DFT results

Formula & System & Method & Remark & Filled Kohn-Sham level of H relative to the conduction band minimum, charge -1 [eV] \\
\hline
hydrogen interstitial defect in a-Sn-Zn-O, Sn/Zn = 1/1 & mean value over the sites & DD-PBE0 & a learned potential made the glass; leaves out levels buried in the valence band, so may be too shallow & -2.64 \\
interstitial H in amorphous In-Sn-Zn oxide (In:Sn:Zn = 1:1:1) & mean over sites & DD-PBE0 & a learned potential made the glass; leaves out levels buried in the valence band, so may be too shallow & -2.36 \\